First-principles data

AlBiGaP (space group Pmm2) by DFT-PBE (remark: without LO-TO splitting) -> highest zone-center phonon frequency 364 cm-1
Ge<sub>2</sub>MoRu<sub>2</sub>Si<sub>4</sub> (space group Cm) by PET-OMAD-S (machine-learned potential) (remark: without LO-TO splitting) -> highest zone-center phonon frequency 438 cm-1
AlAsBN (space group P-6m2) by DFT (LDA) -> formation energy -0.32 eV/atom
GeHfO<sub>4</sub> (space group P-4m2) by MACE-MPA-0 (machine-learned potential) -> elastic constant C11 271.8 GPa, elastic constant C12 268.9 GPa, elastic constant C13 64.11 GPa, elastic constant C33 163.0 GPa, elastic constant C44 -302.2 GPa
AgLuS<sub>2</sub> (space group R-3m) by PBE0@PBE -> computed smallest direct gap 4.145 eV
Ag<sub>3</sub>NbS<sub>4</sub> (space group P-43m) by DFT-PBE -> formation energy -0.51 eV/atom
Al<sub>3</sub>As<sub>5</sub>Ga<sub>3</sub>P (space group P3m1) by DFT (LDA) -> density 4.399 g/cm³, mean distance to the nearest neighbour 2.414 Å, lattice constant a 3.958 Å, lattice constant c 19.36 Å, mean distance from the Ga site to its 4 nearest neighbours 2.427 Å
Al<sub>2</sub>Cu<sub>3</sub>O<sub>6</sub>Y (space group C2/m) by DFT-PBEsol -> density 5.200 g/cm³, mean distance to the nearest neighbour 1.884 Å, lattice constant a 5.291 Å, lattice constant b 9.175 Å, lattice constant c 5.919 Å, β of the conventional cell 107.3 °
ordered Si<sub>0.5</sub>Ge<sub>0.5</sub> (space group P-6m2) by DFT-PBEsol -> elastic constant C33 188.0 GPa, elastic constant C44 43.20 GPa
GaKSTe (space group R3m) by HSE06@PBE -> computed band gap 1.62 eV
Co<sub>2</sub>MnPb<sub>2</sub>Ru (space group P-3m1) by DFT (LDA) -> density of states within about 0.2 eV of the Fermi level 0.585 states/eV per atom, spin polarisation near the Fermi level 33.08 %, largest spin moment on one atom 3.345 μB
Ca<sub>3</sub>PSb (space group Pmm2), biaxially strained by -2.25% in the (010) plane by DFT-PBE -> volume 33.9 Å³/atom
SiTi (space group Cmmm), applied [010]–[001] shear of +3.38% by DFT-PBE -> density of states within about 0.2 eV of the Fermi level 0.543 states/eV per atom, mean Fermi velocity 4.404 10⁵ m/s
Ag2ZnSiS4 (space group I-42m) by DFT-r2SCAN -> volume 20.7 Å³/atom
Al<sub>2</sub>GaIn<sub>3</sub>N<sub>6</sub> (space group Cm), (001)-plane biaxial strain: +2.4%, cell clamped out of plane by DFT-PBEsol -> mean distance to the nearest neighbour 2.009 Å, shortest distance from In to its first shell of neighbours 2.113 Å, longest distance from In to its first shell of neighbours 2.231 Å
LaVTe4 (space group P2/m) by PBE+D3(BJ) -> density of states within about 0.2 eV of the Fermi level 0.769 states/eV per atom, spin polarisation near the Fermi level 52.37 %, largest spin moment on one atom 1.495 μB